Calculations on Ba3CaO4 [#38] with r²SCAN yield a refractive indices for light polarised (along a) of 1.950, a refractive indices for light polarised (along b) of 1.953 and a refractive indices for light polarised (along c) of 1.932.
Calculations on CuAu-ordered InGaP2 [P-4m2] with r²SCAN yield a refractive indices for light polarised (across c) of 3.103 and a refractive indices for light polarised (along c) of 3.118.
Calculations on Mg2TeS [P3m1] with r²SCAN yield a refractive indices for light polarised (across c) of 2.116 and a refractive indices for light polarised (along c) of 2.132.
With r2SCAN and r2SCAN+rVV10, we obtain for BaAg2SiSe2S2 [#5] a refractive indices for light polarised (at θ = 63° from z and φ = 0° from x) of 2.368, a refractive indices for light polarised (at θ = 27° from z and φ = 180° from x) of 2.514 and a refractive indices for light polarised (along b) of 2.570.